DFT results

compound, space group, case, method, result
CsKHCl, P4mm, -1.2% uniaxial strain along [001], SevenNet-l3i5 (machine-learned potential), average volume per atom 34 Å³/atom
α-tin monoxide, -, +3.6% biaxial strain in the (001) plane, PBE+D3(BJ), elastic strain energy 21.40 meV atom⁻¹; average in-plane stress (tensile positive) 5.170 GPa
WMo2, C2/m, -, RPBE, density of states within about 0.2 eV of the Fermi energy 0.536 states/eV per atom
ZrTaNb4N6, P3m1, -, PW91, calculated band gap 0.0 eV